rhombohedral Mg2Pt3Ga in R-3m, no. 166 by r2SCAN, harmonic => minimum optical phonon frequency at q = 0 (r2SCAN, imaginary given as negative) -20 cm-1, r2SCAN wavenumber of the highest optical mode at Γ excluding the non-analytical term 304 cm-1, softest cell-doubling zone-boundary phonon in r2SCAN (imaginary frequencies given as negative) -25 cm-1, largest imaginary phonon frequency (r2SCAN, given as negative, 0 if none) -25 cm-1, maximum phonon frequency (r2SCAN) 304 cm-1
orthorhombic NdZrIr in Pnma, no. 62 by r2SCAN, harmonic => minimum optical phonon frequency at q = 0 (r2SCAN, imaginary given as negative) 52 cm-1, r2SCAN wavenumber of the highest optical mode at Γ excluding the non-analytical term 206 cm-1, softest cell-doubling zone-boundary phonon in r2SCAN (imaginary frequencies given as negative) 26 cm-1, largest imaginary phonon frequency (r2SCAN, given as negative, 0 if none) 0 cm-1, maximum phonon frequency (r2SCAN) 213 cm-1, average phonon frequency (r2SCAN) 118 cm-1
tetragonal Ca3BN3 in P4/mmm, no. 123 by r2SCAN, harmonic => minimum optical phonon frequency at q = 0 (r2SCAN, imaginary given as negative) 109 cm-1, r2SCAN wavenumber of the highest optical mode at Γ excluding the non-analytical term 1723 cm-1, softest cell-doubling zone-boundary phonon in r2SCAN (imaginary frequencies given as negative) 25 cm-1, largest imaginary phonon frequency (r2SCAN, given as negative, 0 if none) 0 cm-1, maximum phonon frequency (r2SCAN) 1774 cm-1, average phonon frequency (r2SCAN) 400 cm-1
Ti3GaC4 in Pm-3m by r2SCAN, harmonic => minimum optical phonon frequency at q = 0 (r2SCAN, imaginary given as negative) 162 cm-1, r2SCAN wavenumber of the highest optical mode at Γ excluding the non-analytical term 600 cm-1, softest cell-doubling zone-boundary phonon in r2SCAN (imaginary frequencies given as negative) 137 cm-1, largest imaginary phonon frequency (r2SCAN, given as negative, 0 if none) 0 cm-1, maximum phonon frequency (r2SCAN) 711 cm-1, average phonon frequency (r2SCAN) 391 cm-1
tetragonal RbZn4P3 in P4/mmm, no. 123 by r2SCAN, harmonic => minimum optical phonon frequency at q = 0 (r2SCAN, imaginary given as negative) 55 cm-1, r2SCAN wavenumber of the highest optical mode at Γ excluding the non-analytical term 320 cm-1, softest cell-doubling zone-boundary phonon in r2SCAN (imaginary frequencies given as negative) 25 cm-1, largest imaginary phonon frequency (r2SCAN, given as negative, 0 if none) 0 cm-1, maximum phonon frequency (r2SCAN) 326 cm-1, average phonon frequency (r2SCAN) 164 cm-1
tetragonal Zr2Au in I4/mmm, no. 139 by r2SCAN, harmonic => minimum optical phonon frequency at q = 0 (r2SCAN, imaginary given as negative) 86 cm-1, r2SCAN wavenumber of the highest optical mode at Γ excluding the non-analytical term 215 cm-1, softest cell-doubling zone-boundary phonon in r2SCAN (imaginary frequencies given as negative) -21 cm-1, largest imaginary phonon frequency (r2SCAN, given as negative, 0 if none) -21 cm-1, maximum phonon frequency (r2SCAN) 218 cm-1
trigonal Sc2C in P-3m1, no. 164 by r2SCAN, harmonic => minimum optical phonon frequency at q = 0 (r2SCAN, imaginary given as negative) 208 cm-1, r2SCAN wavenumber of the highest optical mode at Γ excluding the non-analytical term 442 cm-1, softest cell-doubling zone-boundary phonon in r2SCAN (imaginary frequencies given as negative) 35 cm-1, largest imaginary phonon frequency (r2SCAN, given as negative, 0 if none) 0 cm-1, maximum phonon frequency (r2SCAN) 586 cm-1, average phonon frequency (r2SCAN) 300 cm-1
Bi2MnTe4 in R-3m by r2SCAN+rVV10, harmonic => minimum optical phonon frequency at q = 0 (r2SCAN, imaginary given as negative) 29 cm-1, r2SCAN wavenumber of the highest optical mode at Γ excluding the non-analytical term 157 cm-1, softest cell-doubling zone-boundary phonon in r2SCAN (imaginary frequencies given as negative) 14 cm-1, largest imaginary phonon frequency (r2SCAN, given as negative, 0 if none) 0 cm-1, maximum phonon frequency (r2SCAN) 161 cm-1, average phonon frequency (r2SCAN) 89 cm-1
CaB12 in Fm-3m by r2SCAN+rVV10, harmonic => minimum optical phonon frequency at q = 0 (r2SCAN, imaginary given as negative) -167 cm-1, r2SCAN wavenumber of the highest optical mode at Γ excluding the non-analytical term 1049 cm-1, softest cell-doubling zone-boundary phonon in r2SCAN (imaginary frequencies given as negative) -137 cm-1, largest imaginary phonon frequency (r2SCAN, given as negative, 0 if none) -167 cm-1, maximum phonon frequency (r2SCAN) 1049 cm-1
CaO2 in I4/mmm by r2SCAN, harmonic => minimum optical phonon frequency at q = 0 (r2SCAN, imaginary given as negative) -65 cm-1, r2SCAN wavenumber of the highest optical mode at Γ excluding the non-analytical term 922 cm-1, softest cell-doubling zone-boundary phonon in r2SCAN (imaginary frequencies given as negative) -134 cm-1, largest imaginary phonon frequency (r2SCAN, given as negative, 0 if none) -134 cm-1, maximum phonon frequency (r2SCAN) 922 cm-1
rhombohedral Ba3Sr4O7 in R-3m, no. 166 by r2SCAN, harmonic => minimum optical phonon frequency at q = 0 (r2SCAN, imaginary given as negative) 40 cm-1, r2SCAN wavenumber of the highest optical mode at Γ excluding the non-analytical term 440 cm-1, softest cell-doubling zone-boundary phonon in r2SCAN (imaginary frequencies given as negative) 22 cm-1, largest imaginary phonon frequency (r2SCAN, given as negative, 0 if none) 0 cm-1, maximum phonon frequency (r2SCAN) 443 cm-1, average phonon frequency (r2SCAN) 194 cm-1
monoclinic CaTi2F10 in C2/m, no. 12 by r2SCAN, harmonic => minimum optical phonon frequency at q = 0 (r2SCAN, imaginary given as negative) -7 cm-1, r2SCAN wavenumber of the highest optical mode at Γ excluding the non-analytical term 721 cm-1, softest cell-doubling zone-boundary phonon in r2SCAN (imaginary frequencies given as negative) -21 cm-1, largest imaginary phonon frequency (r2SCAN, given as negative, 0 if none) -21 cm-1, maximum phonon frequency (r2SCAN) 796 cm-1
tetragonal Ba3Ta2O7 in I4/mmm, no. 139 by r2SCAN+rVV10, harmonic => minimum optical phonon frequency at q = 0 (r2SCAN, imaginary given as negative) 67 cm-1, r2SCAN wavenumber of the highest optical mode at Γ excluding the non-analytical term 569 cm-1, softest cell-doubling zone-boundary phonon in r2SCAN (imaginary frequencies given as negative) 31 cm-1, largest imaginary phonon frequency (r2SCAN, given as negative, 0 if none) 0 cm-1, maximum phonon frequency (r2SCAN) 714 cm-1, average phonon frequency (r2SCAN) 287 cm-1
cubic ordered W0.5Mo0.5 in Fd-3m, no. 227 by r2SCAN, harmonic => minimum optical phonon frequency at q = 0 (r2SCAN, imaginary given as negative) 173 cm-1, r2SCAN wavenumber of the highest optical mode at Γ excluding the non-analytical term 218 cm-1, softest cell-doubling zone-boundary phonon in r2SCAN (imaginary frequencies given as negative) 127 cm-1, largest imaginary phonon frequency (r2SCAN, given as negative, 0 if none) 0 cm-1, maximum phonon frequency (r2SCAN) 257 cm-1, average phonon frequency (r2SCAN) 182 cm-1
SrAu10Zn2 in Fmmm by r2SCAN, harmonic => minimum optical phonon frequency at q = 0 (r2SCAN, imaginary given as negative) 27 cm-1, r2SCAN wavenumber of the highest optical mode at Γ excluding the non-analytical term 213 cm-1, softest cell-doubling zone-boundary phonon in r2SCAN (imaginary frequencies given as negative) 13 cm-1, largest imaginary phonon frequency (r2SCAN, given as negative, 0 if none) 0 cm-1, maximum phonon frequency (r2SCAN) 214 cm-1, average phonon frequency (r2SCAN) 88 cm-1
AuCu3-type ScIn3 in Pm-3m, no. 221 by r2SCAN, harmonic => minimum optical phonon frequency at q = 0 (r2SCAN, imaginary given as negative) 89 cm-1, r2SCAN wavenumber of the highest optical mode at Γ excluding the non-analytical term 191 cm-1, softest cell-doubling zone-boundary phonon in r2SCAN (imaginary frequencies given as negative) 55 cm-1, largest imaginary phonon frequency (r2SCAN, given as negative, 0 if none) 0 cm-1, maximum phonon frequency (r2SCAN) 197 cm-1, average phonon frequency (r2SCAN) 112 cm-1
orthorhombic Cu2ZnAl in Pmm2, no. 25 by r2SCAN, harmonic => minimum optical phonon frequency at q = 0 (r2SCAN, imaginary given as negative) 137 cm-1, r2SCAN wavenumber of the highest optical mode at Γ excluding the non-analytical term 302 cm-1, softest cell-doubling zone-boundary phonon in r2SCAN (imaginary frequencies given as negative) -58 cm-1, largest imaginary phonon frequency (r2SCAN, given as negative, 0 if none) -58 cm-1, maximum phonon frequency (r2SCAN) 328 cm-1
hexagonal antiperovskite Ba3BiN by r2SCAN, harmonic => minimum optical phonon frequency at q = 0 (r2SCAN, imaginary given as negative) 31 cm-1, r2SCAN wavenumber of the highest optical mode at Γ excluding the non-analytical term 441 cm-1, softest cell-doubling zone-boundary phonon in r2SCAN (imaginary frequencies given as negative) 10 cm-1, largest imaginary phonon frequency (r2SCAN, given as negative, 0 if none) 0 cm-1, maximum phonon frequency (r2SCAN) 441 cm-1, average phonon frequency (r2SCAN) 117 cm-1
CuAl2-type FeSn2 by r2SCAN, harmonic => minimum optical phonon frequency at q = 0 (r2SCAN, imaginary given as negative) 103 cm-1, r2SCAN wavenumber of the highest optical mode at Γ excluding the non-analytical term 198 cm-1, softest cell-doubling zone-boundary phonon in r2SCAN (imaginary frequencies given as negative) 70 cm-1, largest imaginary phonon frequency (r2SCAN, given as negative, 0 if none) 0 cm-1, maximum phonon frequency (r2SCAN) 204 cm-1, average phonon frequency (r2SCAN) 133 cm-1
Sb4(AsO4)(PO4)3 in Cm by r2SCAN+rVV10, harmonic => minimum optical phonon frequency at q = 0 (r2SCAN, imaginary given as negative) 52 cm-1, r2SCAN wavenumber of the highest optical mode at Γ excluding the non-analytical term 1098 cm-1, softest cell-doubling zone-boundary phonon in r2SCAN (imaginary frequencies given as negative) -47 cm-1, largest imaginary phonon frequency (r2SCAN, given as negative, 0 if none) -47 cm-1, maximum phonon frequency (r2SCAN) 1162 cm-1
grattarolaite (Fe3O3(PO4)) in R3m by harmonic phonons (r2SCAN, with PBEsol+U's Born charges) => minimum optical phonon frequency at q = 0 (r2SCAN, imaginary given as negative) 48 cm-1, r2SCAN wavenumber of the highest optical mode at Γ excluding the non-analytical term 1069 cm-1, softest cell-doubling zone-boundary phonon in r2SCAN (imaginary frequencies given as negative) 64 cm-1, largest imaginary phonon frequency (r2SCAN, given as negative, 0 if none) 0 cm-1, maximum phonon frequency (r2SCAN) 1133 cm-1, average phonon frequency (r2SCAN) 427 cm-1
cubic PaTiTc2 in Fm-3m, no. 225 by r2SCAN, harmonic => minimum optical phonon frequency at q = 0 (r2SCAN, imaginary given as negative) 120 cm-1, r2SCAN wavenumber of the highest optical mode at Γ excluding the non-analytical term 228 cm-1, softest cell-doubling zone-boundary phonon in r2SCAN (imaginary frequencies given as negative) 67 cm-1, largest imaginary phonon frequency (r2SCAN, given as negative, 0 if none) 0 cm-1, maximum phonon frequency (r2SCAN) 240 cm-1, average phonon frequency (r2SCAN) 136 cm-1
TlAg3Ga20S32 in I-42m by r2SCAN, harmonic => minimum optical phonon frequency at q = 0 (r2SCAN, imaginary given as negative) 16 cm-1, r2SCAN wavenumber of the highest optical mode at Γ excluding the non-analytical term 402 cm-1, softest cell-doubling zone-boundary phonon in r2SCAN (imaginary frequencies given as negative) -17 cm-1, largest imaginary phonon frequency (r2SCAN, given as negative, 0 if none) -17 cm-1, maximum phonon frequency (r2SCAN) 410 cm-1
orthorhombic ScGe2 in Cmcm, no. 63 by r2SCAN, harmonic => minimum optical phonon frequency at q = 0 (r2SCAN, imaginary given as negative) 87 cm-1, r2SCAN wavenumber of the highest optical mode at Γ excluding the non-analytical term 270 cm-1, softest cell-doubling zone-boundary phonon in r2SCAN (imaginary frequencies given as negative) 62 cm-1, largest imaginary phonon frequency (r2SCAN, given as negative, 0 if none) 0 cm-1, maximum phonon frequency (r2SCAN) 275 cm-1, average phonon frequency (r2SCAN) 165 cm-1